DFT results

Crystal, Symmetry, Theory, Hf-site bond length averaged over the 4 nearest neighbours [angstrom]
HfSiN2O, #9, GGA-PBEsol, 2.052
HfGe3Si2N8, #5, GGA-PBEsol, 2.021
HfSi7C8, #6, r²SCAN, 2.086
CHf2O6, #5, GGA-PBEsol, 1.996
hafnium orthosilicate (HfSiO4), #3, GGA-PBEsol, 1.962
GeHf2N4, #6, GGA-PBE, 2.054
Hf3Si4Ge7, #8, GGA-PBEsol, 2.713
MgAl4HfN6, #8, GGA-PBEsol, 2.057
Hf2SiN4, Cc, GGA-PBEsol, 2.119
HfSiC2, #6, GGA-PBE, 2.209